Simulation summary

Al5In3Ga4Te2Se10, sheet / DFT-PBEsol (remark: doubtful) / electron affinity (EA): 3.9 eV